ordered Sn0.5Ge0.5Te2, ultrathin sheet by HSE06 (remark: doubtful: this k-mesh is coarse for a metal) -> work function 5.32 eV
Nb1 Se1 Te1, ultrathin sheet by rSCAN (remark: doubtful) -> work function 5.24 eV
S3 Sn1 Te1 Zr1, ultrathin sheet by PBEsol (remark: doubtful) -> work function 5.59 eV
MoReS4 (molybdenum rhenium sulfide), ultrathin sheet, in-plane ε_xx = ε_yy = +1.5% by LDA -> work function 4.55 eV